Calculated properties

| crystal | symmetry | system | theory | remark | work function [eV] |
|---|---|---|---|---|---|
| lead telluride (Pb8Te) | - | film with its surfaces parallel to the (001) planes, thickness ~10 Å, Sn replacing the outermost Pb atoms | WC | - | 4.2 |
| monoclinic Au7Ag2In2 intermetallic | C2/m | (110)-oriented surface, slab thickness = 12.4 Å | BLYP | doubtful: the cells may differ in a second way, such as a distortion that only some of them made, so their differences needn't come from the stated change | 4.1 |